Calculated properties

r2SCAN on r2SCAN+rVV10 geometries run on bare (111)-oriented iridium surface, surface Ir atom (bonded to H and 9 Ir; 0.1 Å above the adsorbate-free surface's top heavy atom) beside intact adsorbed AlHMe2, at a coverage of 0.98/nm² (remark: at best metastable, as a reacted form is lower) finished: ground-state Bader charge of Ir = 0.00 e, Ir Bader charge (core-hole state, incl. hole charge) = -0.15 e